compound & space group & case & method & result \\
\hline
Ag$_3$Sn$_2$Zn$_3$ & #25 & Bi$_{Sn}$ defect (site 2 of 2), 1 in 8 & GGA-PBE & substitution energy 0.17 eV \\
C$_2$SiTi & #156 & - & GGA-PBE & reciprocal of the direction-averaged inverse hole effective mass 0.334 m_0 \\
O$_4$SiZr (1 0 0) surface & #119 & 5.6 Å film & GGA-PBEsol & ionization energy 5.91 eV \\
Na3I2Br & P-6m2 & - & HSE06 & calculated minimum vertical band gap 4.280 eV \\
orthorhombic MnP & Pnma & (001) surface, 5.8 Å film & GGA-PBE & mean distance to the closest neighbouring atom 2.280 Å; distance between the top and bottom atomic planes of the slab 5.173 Å; minimum atomic pair distance r$_{min}$ 2.246 Å \\
LiBi & P4/mmm & - & r²SCAN & N(E) within ~0.4 eV of E$_F$ 0.290 states/eV per atom \\
Co$_2$Ge$_2$Y & #139 & neutral V$_{Y}$ defect, 25-atom cell, from the pure elements & PET-OMat-S (machine-learned potential) & energy of formation 3.69 eV \\
B1 LaSb & - & Hf$_{La}$ defect, 1 in 16 & GGA-PBEsol & substitution energy 1.97 eV \\
CInZr$_2$ MAX phase & - & - & GGA-PBE & N(E) within ~0.2 eV of E$_F$ 0.278 states/eV per atom \\
CdHgTe2 & R3m & (11-20) surface, 4.7 Å film & HSE06 & ionization energy 5.66 eV \\
Cu$_2$Ni & #225 & - & WC & calculated E$_g$ 0.00 eV \\
AlMn$_2$Zn (1 1 0) surface & #123 & 3.9 Å film & GGA-PBE & specific surface energy 1.68 J m-2 \\